Calculated properties

At the PBEsol level, CdPbAs2 [P-4m2] (remark: without LO-TO splitting) shows a highest-frequency Γ mode without LO–TO splitting of 198 1/cm.
According to PBEsol, NBT (NaBiTi₂O₆) [Imm2] has an atomic volume of 11.4 Å³ per atom.